Simulation summary

PtMnO4 (P2_1/c); r2SCAN+U shifted to the HSE06 gap; refractive index extrapolated to infinite wavelength 3.00; high-frequency dielectric constant 9.00; real part of the complex refractive index at 589 nm 3.49; birefringence in the long-wavelength limit 0.166; Δn at 589 nm 0.219; lowest photon energy with direct absorption coefficient α_dir ≥ 1 μm⁻¹ 1.81 eV